Simulation summary

r2SCAN on r2SCAN+rVV10 geometries run on amorphous SiO2 with 4.1 OH per nm², intact adsorbed Hf(OMe)4, coverage 0.69 per nm² (remark: one small patch, and a learned potential made the glass; the surface is metastable, as it has a lower form) finished: shift of the vacuum level by the adsorbate (relative to the adsorbate-free surface) = -0.39 eV